Simulation summary

## Co diffusion along the coincident-site Cu(111)/SiO2(0001) heterointerface (O-terminated α-quartz SiO2), matched at 4:1 surface cells, rotated by 0°, SiO2 strained by 2.8% and 2.8%
RPBE results
remark: the same calculation in r2SCAN missed its lab check; an idealized interface
vacancy-mediated migration barrier of substitutional Co on Cu sites along [-101], as an Co–vacancy pair: 1.01 eV
vacancy-mediated migration barrier of substitutional Co on Cu sites along [1-21], as an Co–vacancy pair: 1.01 eV
Co interstitial(cy) migration barrier along [1-21]: 0.61 eV